Computed values

| formula | symmetry | case | theory | remark | result | measured |
|---|---|---|---|---|---|---|
| Sn2Ir | - | (311) thin film, about 8 Å thick, with Ga for the outermost Sn | PBEsol | - | DOS near EF (about ±0.2 eV) 0.592 states/eV per atom | - |
| Sn2Pd4La(101) surface | I4/mcm | 11.7 Å film | r2SCAN | - | work function Φ 4.05 eV | - |
| NiYMg2(001) surface | Cmcm | 12.3 Å film | r2SCAN+rVV10 | doubtful: it includes the strain energy of another functional's geometry | γ_surf 1.14 J/m^2 | - |
| InMg5(10-10) surface | R32 | 4.7 Å film | HSE06 | doubtful: it includes the strain energy of another functional's geometry | γ_surf 0.76 J/m^2 | - |
| SnPbS2 | P3m1 | In_Pb, 1 in 9 | r2SCAN+rVV10 | - | a 3.956 Å; cell length c 7.783 Å; average distance from the dopant site to its 3 nearest neighbors 2.710 Å; relative change in volume per atom -1.634 % | - |
| 1T-TiTe2 | P-3m1 | Ta_Ti, 1 in 9 | rVV10 | - | DOS near EF (about ±0.4 eV) 0.590 states/eV per atom | - |
| CdGe2O5(010) surface | P-1 | 9.9 Å film | PBEsol | - | calculated minimum direct energy gap 1.531 eV | - |
| Mn6BGe2 | P31m | - | PBEsol | - | DOS near EF (about ±0.4 eV) 0.886 states/eV per atom; spin polarization ratio near the Fermi energy 45.10 %; max. atomic spin moment ms 2.398 μB | - |
| SnAu9(100) surface | C2/m | 4.7 Å film | HSE06 | - | DOS near EF (about ±0.2 eV) 0.234 states/eV per atom | - |
| Ru7Nb6(10-11) surface | R-3m | 13.1 Å film | r2SCAN | - | work function Φ 4.06 eV | - |
| MgHgS2 | P1 | Zn substituting for Mg (site 1 of 2), 1 in 8 | HISS | - | calculated widest gap in the density of states around EF 2.461 eV; calculated gap between the highest occupied and lowest unoccupied levels 2.461 eV | - |
| CoCu6Al | R-3m | (11-20) surface, 10.1 Å film | PBEsol | - | calculated E_gap 0.00 eV | - |
| Pd4Pt5FeMg4 | Cm | middle pair | PBEsol+DMFT | - | largest lasting magnetic moment of any d shell in the paramagnetic regime 2.765 μB; largest equal-time local magnetic moment of any d shell 2.897 μB | - |
| TaRb3Se2Po2(110) surface | Fmm2 | 17.0 Å film | HSE06 | - | nearest-neighbor distance averaged over all atoms 2.862 Å; height difference between the highest and lowest nuclei in the film 15.97 Å; min. internuclear distance 2.355 Å | - |
| SnAu(110) surface | Pnma | 9.9 Å film | PBEsol | - | work function Φ 4.29 eV | - |
| GaTiSr2O6 | Fm-3m | Va_Sr^0, 30-atom cell | PBEsol | - | DOS near EF (about ±0.4 eV) 0.733 states/eV per atom | - |
| Bi2TiZr6 | P31m | Zr_Bi^0, 27-atom cell | LDA | - | DOS near EF (about ±0.4 eV) 0.951 states/eV per atom | - |
| Sr2ZnO2I2 | C2/m | Sb substituting for Zn, 1 in 6 | HSE06 | - | calculated widest gap in the density of states around EF 1.261 eV; calculated gap between the highest occupied and lowest unoccupied levels 1.261 eV; total spin magnetic moment of the cell 1 μB; max. atomic spin moment ms 0.163 μB | - |
| Hf3Si | Pm-3n | Sc_Hf, 1 in 24 | r2SCAN | - | a 5.375 Å; average distance from the dopant site to its 14 nearest neighbors 3.143 Å; relative change in volume per atom 0.128 % | - |
| Ni3PdPtFe5(010) surface | Amm2 | 3.6 Å film | SOGGA | - | calculated E_gap 0.00 eV | - |
| Ni2SnSe3 | P-3m1 | - | MACE-MPA-0 (machine-learned potential) | - | compression modulus 53 GPa | - |
| Ba2MgAg2 | P4/mbm | neutral Ag interstitial, 30-atom cell | v2-sregTM | - | DOS near EF (about ±0.4 eV) 0.707 states/eV per atom | - |
| CsMo3S3 | P63/m | - | PBEsol | - | a 9.234 Å; cell length c 4.406 Å | a = 9.27, c = 4.419 Å (Tl2Mo6Se6 type, powder, X-ray diffraction) |
| Zn4S3Te | Cm | As_S (site 5 of 6), 1 in 12 | PBEsol | doubtful | total spin magnetic moment of the cell 0.339 μB; max. atomic spin moment ms 0.091 μB | - |